Compound & Symmetry & Method & Cell volume per atom [A^3/atom] \\
\hline
Dy1 Pd12 Th3 & P-3m1 & r2SCAN meta-GGA & 18.1 \\
Ni2 Sc6 Si1 & P-62m & r2SCAN meta-GGA & 19.4 \\
ZnMnTi2O6 & R3 & r2SCAN+U & 10.6 \\
Ag1 Au1 O2 & P2$_{1}$/c & r2SCAN meta-GGA & 14.5 \\